Simulation summary

With r2SCAN on HSE06 geometries, we obtain for a vacancy of B in BN (F-43m) (charge -2, spin 1/2, about C3v symmetry, nucleus: B with 4 N at 1.56 Å, 3.83 Å from the atom with the most spin, mean of 3 alike) (remark: in a test radical the isotropic part was over 25% off the all-electron value) an isotropic ¹¹B hyperfine coupling constant of 1.78 MHz and a ¹¹B anisotropic hyperfine constant b (A∥ = a + 2b) of 0.85 MHz.

With DD-PBE0 on HSE06 geometries, we obtain for a N–B defect pair (N_O–B_Si) in quartz (SiO2) (P3_221) (charge -1, spin 1/2, about C1 symmetry, nucleus: B with 3 O at 1.47 Å and 1 N at 1.53 Å, part of the defect, 1.53 Å from the atom with the most spin) an isotropic ¹¹B hyperfine coupling constant of -24.3 MHz, a ¹¹B anisotropic hyperfine constant b (A∥ = a + 2b) of 2.94 MHz, a boron-11 quadrupole coupling constant (QCC) of -0.59 MHz and an integrated spin magnetization in the atom's Voronoi volume of -0.004 electrons.